Calculated properties

atomic F adsorbed on α-cristobalite SiO2(101) with 4.9 F per nm² (adsorbate loading of 0.61 per nm²) was studied in ωB97M-V//r²SCAN+rVV10 (remark: not checked against measurements; a bond of the surface opens), where its adsorption energy (negative if bound) equals -0.82 eV and its adsorption energy (against half a free F2 molecule) equals 0.00 eV.